formula  space group  system  theory  remark  result
HfCuRhIn  F$\bar{4}$3m, #216  -  SG4  without LO-TO splitting  highest zone-center phonon 175 cm-1
CdMg$_7$O$_8$  P3m1, #156  -  LDA  -  mean electronic relative permittivity 3.266; long-wavelength refractive index (mean over directions) 1.807; birefringence (extraordinary less ordinary index) 0.032
SnGeSi$_2$O$_8$  P2/m, #10  -  PET-OMAD-S+D3(BJ) (machine-learned potential)  without LO-TO splitting  highest zone-center phonon 911 cm-1
K$_2$NaNbO$_4$  I$\bar{4}$, #82  -  HSE06  -  theoretical smallest direct gap 5.507 eV
Al$_5$P$_2$As$_2$Sb  R3m, #160  P = 1.5 GPa  MACE-MPA-0 (machine-learned potential)  -  volume 22.8 Å³/atom
SbAlB$_2$P$_4$  Pm, #6  -  PET-OMat-S (machine-learned potential)  -  formation energy 0.08 eV/atom
Ca2La4Sn2AsN  I4/mmm  -  PBEsol  -  lowest optical phonon at the zone centre (negative if imaginary) -31.28 cm⁻¹
LuCu$_4$In  F$\bar{4}$3m, #216  +3.6% (001) biaxial strain  HSE06  -  volume 16.1 Å³/atom
Mg$_2$Zn$_3$S$_2$SeTe$_2$  Cm, #8  -  r2SCAN  -  formation energy -0.97 eV/atom
BaAsF  Cmcm  -1% biaxial strain in the (001) plane  SG4  -  volume 22.8 Å³/atom
CsAcTeSe  R3m, #160  -0.5% strain applied along the [11$\bar{2}$0] axis  r2SCAN  -  volume 42.7 Å³/atom
TaNbPt$_2$Pd$_8$  C2/m, #12  +1.5% strain applied along the [100] axis  r²SCAN+SOC  -  density of states within about 0.4 eV of the Fermi level 0.596 states/eV per atom
ZnS  P6$_3$mc, #186  -0.5% strain applied along the [1$\bar{1}$00] axis  PET-OMAD-S (machine-learned potential)  -  energy relative to the unstrained cell 0.137 meV/atom; uniaxial stress, positive in tension -0.462 GPa
WNi6Zn  P4/mmm  +1% biaxial strain in the (001) plane  PET-OMat-S (machine-learned potential)  -  lowest optical phonon at the zone centre (negative if imaginary) 128.4 cm⁻¹
Ga$_2$AlP$_2$Sb  Imm2, #44  -  DD-RSH-CAM  -  theoretical smallest direct gap 1.382 eV
BiSbO$_4$  I4$_1$/a, #88  -  PBEsol  -  hole mass (harmonic mean over directions) 1.476 m_e